crystal & symmetry & functional & result & lab value \\
\hline
Ba₂Sc₂O₅ & P4/nmm & r2SCAN meta-GGA & volume per atom 16 Å3/atom & - \\
Li₂ZrSb₂ & P3̄m1 & r2SCAN meta-GGA & theoretical density 5.02 g/cm³; decomposition energy (negative if stable) 25 meV atom⁻¹; cohesive energy of the solid 3.50 eV per atom; D(E_F) 0.16 per eV per atom & - \\
AuAlO₂ & I4₁/a & HSE06 hybrid DFT & computed E_gap 1.3 eV & - \\
NaBaFe2O6 & R-3m & r2SCAN+U & computed E_gap 0.6 eV & - \\
rutile-type zirconium oxide & P4₂/mnm & r2SCAN meta-GGA & magnetic moment 0.0 μ_B/atom & - \\
Tl₅Tm₂Bi₃Te₁₀ & Cmcm & r2SCAN+rVV10 & formation energy per atom -0.7 eV per atom & - \\
chalcopyrite manganese germanium phosphide & - & HSE06+D3 & maximum local magnetic moment 4.12 μ_B; μ_0M 0.00 T; energy change from FM to the most stable non-FM ordering -145 meV per magnetic atom & - \\
Mg₄Ni₂SiO₈ & I4/mmm & HSE06 hybrid DFT & computed min. direct gap 5.17 eV; theoretical density 4.33 g/cm³ & - \\
NaHg₂InTe₄ & I4̄2m & r2SCAN+rVV10 & volume per atom 36 Å3/atom & - \\
BST 50/50 & Cm & r2SCAN meta-GGA & computed E_gap 2.6 eV & Ba0.5Sr0.5TiO3 (alloy, Pm-3m): optical gap = 3.05 eV (film, spin-coated at 5500 rpm on Si, annealed at 850 C, Tauc plot from reflectance) \\
GaCrO3 & R3c & r2SCAN+U & formation energy per atom -2.3 eV per atom & - \\
Fe(OH)Cl₂·H₂O & P1 & r2SCAN+rVV10 & volume per atom 13 Å3/atom & - \\